{"formula": "aqueous hydrolysis by water of the Zr-O bond in the zirconium silicate cluster model Zr(OSiH3)2(OH)-OSiH3", "case": "hydrolyzed in pure water, 3 more waters included explicitly", "xc": "ωB97M-V/SMD//B3LYP-D4", "remark": "this method missed its lab check; includes the metal's uptake of water; the metal may hold too few waters; forms with a further bridge, which can be much lower, were left out", "relative Gibbs energy of the pre-reactive complex (25 °C, separated reactants as zero) [kJ mol⁻¹]": -28.1, "Gibbs energy of the activated complex for zirconium–oxygen bond rupture minus that of the isolated reactants at 25 °C [kJ mol⁻¹]": 23.9, "G(product complex) − G(separated reactants) at 25 °C [kJ mol⁻¹]": -3.2}
{"formula": "H_i in a-InGaSnZnO (In:Ga:Sn:Zn = 2:1:1:2)", "case": "realization no. 3 of the 145-atom cell, electron chemical potential at the CBM, atomic reference ½H2", "xc": "HISS", "remark": "a learned potential made the glass; not checked against measurements", "lowest defect formation energy over all sites, charge state +1 [eV]": -0.69, "minimum E_form over sites (q = -1, non-hydride structures omitted at q = -1) [eV]": 0.08}
{"formula": "aqueous-phase scission of the tin–oxygen bond in Sn(OH)-OSnOH (a molecular model for SnO) by H3PO4", "case": "3 additional explicit H₂O, etchant at 1 mol L⁻¹, path starting with binding of the new group at the metal center", "xc": "PBE0-D3(BJ)/SMD//B3LYP-D4", "remark": "this method missed its lab check; the change with temperature is unreliable; rough, as its top isn't a saddle; the metal has fewer neighbors than in many solids, so may react far more easily than its film; the metal may hold too few waters; ωB97M-V's barriers on metals are below measured ones; forms with a further bridge, which can be much lower, were left out", "lg(k/s⁻¹) per bond from Eyring theory at 80 °C and c(etchant) = 1 mol/L": 9.0, "lg(k/s⁻¹) per bond from Eyring theory at 160 °C and c(etchant) = 1 mol/L": 9.4}
{"formula": "hydroxylated m-ZrO2(-111) at a bridging OH coverage of 4.5 nm⁻²", "case": "C atom (in C6H16HfN2; bonded to 3 H and C; one of 2 alike) of the adsorbed product of the step O-H* + O-Hf(NEtMe)3* → (O)2Hf(NEtMe)2* + HNEtMe (earlier: Hf(NEtMe)4 binds at O-H and loses NEtMe as HNEtMe), adsorbed at an areal density of 0.75/nm²", "xc": "r²SCAN ΔSCF on r²SCAN+rVV10 geometries", "remark": "its lab check passed, but had no case like this; the product may have lower forms", "binding energy Eb of the carbon 1s level with respect to the vacuum level of the surface without adsorbates (calibrated to one measured line) [eV]": 289.52}
{"formula": "Langmuir–Hinshelwood step RuOF4* + Si* → RuOF3* + SiF* on the (0001) surface of Ru precovered with 11.8 Si per nm²", "case": "A = 1.02 nm²", "xc": "RPBE//rev-vdW-DF2", "remark": "the layer has a lower arrangement that the search missed; the barrier may be too high, as the path starts above the reactants' lowest state; the surface itself rearranges; the layer rearranges into a higher form than its reference, and a lower one may exist; only an estimate, as no saddle converged", "coverage-induced shift of the transition-state energy from its clean-surface value, both relative to the gas phase [eV]": -1.05}
{"formula": "Si vacancy with added 2 H near the interface of pseudomorphic Si0.75Ge0.25 on Si(001)", "case": "Si0.75Ge0.25 side of interface 1, d = 3.4 Å", "xc": "r2SCAN", "remark": "one site in one model; not checked against measurements", "energy released on binding 2 free H atoms at constant charge -2 [eV]": 5.08, "energy to remove 2 H atoms to the free-atom limit, Fermi level at the Si0.75Ge0.25 midgap [eV]": 5.80, "energy released on binding 2 free H atoms, EF = E_CBM of Si0.75Ge0.25 [eV]": 5.32}
{"formula": "amorphous In-Ga oxide (In:Ga = 1:2)", "case": "Ga atom (bonded to 4 O; 2.52 Å from the defect) at an O vacancy holding two H (charge +2; as one H on metal and a hydroxyl; the missing O was bonded to 2 Ga; nearest metals Ga at 1.8 Å, Ga at 2.0 Å, Ga at 2.7 Å, In at 3.3 Å and In at 3.5 Å)", "xc": "HSE06 on r²SCAN geometries", "remark": "such values missed their lab check; a learned potential made the glass", "⁷¹Ga quadrupolar coupling constant C_Q [MHz]": -20.6}
{"formula": "the aqueous cleavage of the Si-N bond of Si(CH3)(OH)2-NHSiH3 (a cluster model of SiCN) by H2PO4⁻", "case": "3 further explicit waters, etchant at 1 mol/L, associative path", "xc": "LC-ωPBE-D3(BJ)/SMD//B3LYP-D4", "remark": "this method missed its lab check; the change with temperature is unreliable; ωB97M-V's Si-N barriers are far below those from measured etch rates", "lg(k/s⁻¹) per bond from Eyring theory at 80 °C and c(etchant) = 1 mol/L": 1.4, "lg(k/s⁻¹) per bond from Eyring theory at 160 °C and c(etchant) = 1 mol/L": 1.4}
{"formula": "amorphous Ga-Zn-O with Ga:Zn = 1:5", "case": "O atom (bonded to 2 Ga and 1 Zn; 3.19 Å from the defect) at an O vacancy (charge +2; the missing O was bonded to 2 Ga and 1 Zn; nearest metals Ga at 2.1 Å, Zn at 2.6 Å, Zn at 3.0 Å, Ga at 3.3 Å and Zn at 3.4 Å)", "xc": "HSE06 on r²SCAN geometries", "remark": "such values missed their lab check; a learned potential made the glass", "¹⁷O quadrupole coupling constant (C_Q) [MHz]": -4.89}
{"formula": "gas-phase reaction Hf(MeCp)2(CH3)2 + SiH(NH2)3 → HfH(MeCp)(CH3)2 + Si(NH2)3(cyclo[C(CH3)CHCHCHCH])", "case": "second reactant: a molecular model of a hydride on nitride; surface modeled: silicon nitride", "xc": "r²SCAN-D4//ωB97X-D3(BJ)", "remark": "not checked against measurements; the saddle lies below the separated products; another of the model's groups binds in the highest saddle, which may lie too low", "enthalpy of activation at 298 K (singlet pathway, from separated reactants) [kJ mol⁻¹]": 149.0}
{"formula": "amorphous Ga-Zn-O with Ga:Zn = 5:1", "case": "O atom (bonded to 3 Ga; to 4 Ga without the defect; 2.82 Å from the defect) at an O vacancy holding one H (charge -1; as H on metal; the missing O was bonded to 3 Ga and 1 Zn; nearest metals Ga at 1.6 Å, Ga at 1.7 Å, Ga at 2.3 Å, Zn at 2.6 Å and Ga at 3.4 Å)", "xc": "LAK on r²SCAN geometries", "remark": "such values missed their lab check; a learned potential made the glass; metals trap two of the electrons", "¹⁷O quadrupole coupling constant (C_Q) [MHz]": -3.48}
{"formula": "AbA/BcB/CaC/AbA/BcB-stacked 5L MoS2", "case": "site letters run upward through the stack, cations lowercase and anions uppercase", "xc": "rev-vdW-DF2", "remark": "not checked against measurements; this method probably binds layers somewhat too strongly", "interlayer binding energy per interface [meV/Å²]": 22.66}
{"formula": "reaction Pt(CH3)3(Cp)* + H* → Pt(CH3)2(Cp)* + CH4* on Si-terminated PtSi(011) (axes b < a < c) precovered with 2.5 H per nm²", "case": "A = 1.58 nm²", "xc": "harmonic transition-state theory on r²SCAN+rVV10//rev-vdW-DF2", "remark": "the same calculation in rev-vdW-DF2 missed its lab check on clean surfaces' barriers; may be too fast, as any rise to the separated fragments isn't counted", "log10(kf/s⁻¹) at 200 °C, per site at unit coverages": 0.9, "log10(kf/s⁻¹) at 300 °C, per site at unit coverages": 2.9, "log10(kf/s⁻¹) at 400 °C, per site at unit coverages": 4.3}
{"formula": "AlH3 adsorbed on Al/Cu-terminated θ-CuAl2(101)", "xc": "r²SCAN+rVV10//rev-vdW-DF2", "remark": "the same calculation in rev-vdW-DF2 missed its lab check", "ΔE_ads (negative for stable adsorption) [eV]": -1.81, "formation energy relative to Al(s) and H2(g) [eV]": -0.26}
{"formula": "amorphous In-Ga-Zn oxide (In:Ga:Zn = 1:3:6)", "case": "O atom (bonded to 1 In and 3 Zn; 3.70 Å from the defect) at interstitial H (charge +1; as a hydroxyl; nearest metals Ga at 2.5 Å, Zn at 2.6 Å, In at 3.0 Å, Zn at 3.0 Å and Zn at 3.1 Å)", "xc": "r2SCAN", "remark": "not checked against measurements; a learned potential made the glass; without the cell's charged background, about 0.2 eV higher per unit of positive charge; with the core hole its sign may differ", "initial-state O 1s core-level binding energy shift relative to the O average in the defect-free film [eV]": 0.10, "initial-state O 1s core-level binding energy shift relative to the same atom in the defect-free structure [eV]": 0.11}
{"formula": "HfO2 film on the Si(001) substrate", "case": "Si dangling bond (backed by two Si and one O) with P in place of the Si (charge 0; 0.4 Å into the Si from the interface; nearest its centre are P at 0.0 Å, O at 1.7 Å and Si at 2.3 Å) in a stack", "xc": "PBEsol on HSE06 geometries", "remark": "atoms' shifts narrowly missed their lab check; one small model of the interface", "defect-induced initial-state O 1s CLS of a single atom at 3.7 Å from the centre of the defect [eV]": -0.01, "defect-induced initial-state Si 2p binding-energy shift for one atom 3.8 Å from the defect center (lower-valued of 2 site types at that distance) [eV]": -0.03, "defect-induced initial-state Si 2p binding-energy shift for one atom 3.8 Å from the defect center (higher-valued of 2 site types at that distance) [eV]": 0.03, "defect-induced initial-state Si 2p CLS of a single atom at 3.9 Å from the centre of the defect [eV]": -0.01, "defect-induced initial-state O 1s CLS of a single atom at 4.0 Å from the centre of the defect [eV]": 0.00, "defect-induced ΔEB(Si 2p) (initial state, averaged over 2 atoms 4.0 Å from the defect center) [eV]": 0.04}